With ωB97M-V without VV10//ωB97X-D3(BJ), we obtain for gaseous NbF5(SMe2) (name: (dimethyl sulfide)pentafluoroniobium) an electric dipole moment of 4.71 D.

Calculations on gaseous In(C8H7F3NO2)3 (C8H7F3NO2 has SMILES Cc1nc(C=C([O-])C(F)(F)F)oc1C) (from the crystal with space group Pbca, 8 formula units per primitive cell, hypothetical packing copied from the Al analogue) with rev-vdW-DF2 yield an electric dipole moment of 8.69 D, a mean In–O bond distance of 2.167 Å and a mean In–N bond distance of 2.245 Å.

With ωB97M-V without VV10//ωB97X-D3(BJ), we obtain for gaseous ZrCl3(hfac) (name: trichloro(hexafluoroacetylacetonato)zirconium) an electric dipole moment of 3.70 D.

Calculations on gaseous WOBrCl3 with ωB97X-D3(BJ) yield an electric dipole moment of 0.49 D.

With ωB97X-D3(BJ), we obtain for gaseous Si(OH)3(CH2CH3) an electric dipole moment of 1.43 D.

Calculations on gaseous Mo(CH3C(O)O)F5 with ωB97X-D3(BJ) yield an electric dipole moment of 2.90 D.

With ωB97M-V without VV10//ωB97X-D3(BJ), we obtain for gaseous WO2(NEt2)2 (name: bis(diethylamido)dioxotungsten) an electric dipole moment of 5.13 D.

Calculations on gaseous Ni3(hfac)6 (from the P21/c structure with 4 formula units per primitive unit cell, ordered representation of a disordered crystal) with rev-vdW-DF2 yield an electric dipole moment of 0.94 D and a mean Ni–O bond distance of 2.026 Å.

Calculations on gaseous Ba(C11H14F6NO3)2 (C11H14F6NO3 has SMILES CCOCCOCCN=C(C=C([O-])C(F)(F)F)C(F)(F)F) (from the crystal with space group P21, 4 formula units per primitive cell) with rev-vdW-DF2 yield an electric dipole moment of 11.62 D, a mean Ba–O bond distance of 2.781 Å and a mean Ba–N bond distance of 2.939 Å.

With ωB97X-D3(BJ), we obtain for gaseous Pt(C2H5)I(PF3)3 an electric dipole moment of 3.61 D.

With ωB97X-D3(BJ), we obtain for gaseous Pt(MeCp)(CH3)Cl2 an electric dipole moment of 7.62 D.

Calculations on gaseous Ti(NMe2)3(O2CH) (name: tris(dimethylamido)(formato)titanium) with ωB97M-V without VV10//ωB97X-D3(BJ) yield an electric dipole moment of 1.05 D.

With ωB97X-D3(BJ), we obtain for gaseous Ir(CH3N(CH3)NH)F5 (remark: spin-contaminated) an electric dipole moment of 13.17 D.

Calculations on gaseous Sc(N(CH3)2)2(NH2NH) with ωB97X-D3(BJ) yield an electric dipole moment of 2.58 D.

Calculations on gaseous Ir(SiCl3)(cod) (cod: 1,5-cyclooctadiene) with ωB97X-D3(BJ) yield an electric dipole moment of 4.26 D.

With ωB97X-D3(BJ), we obtain for gaseous SiF3OH an electric dipole moment of 2.16 D.